According to PBEsol, Sr2Ag4Te3S (space group Amm2) (remark: doubtful: it relaxed to a cell whose proportions differ from the given one's by over 8%) has an electron effective mass of 0.11 electron masses.

At the HSE06 level, a Cd_Au center in LaYAuSi₃ (space group Fmmm, No. 69) (1 of 4 replaced) shows a density of states within about 0.4 eV of the Fermi level of 0.280 states/eV per atom.

According to r2SCAN+SOC, a CaGa₃Al(100) slab (space group I4mm, No. 107) (10.8 Å thick film) has a density of states within about 0.2 eV of the Fermi level of 0.320 states/eV per atom.

At the WC level, Y₃As₂Bi (space group P-3m1, No. 164) shows a density of states within about 0.4 eV of the Fermi level of 0.212 states/eV per atom.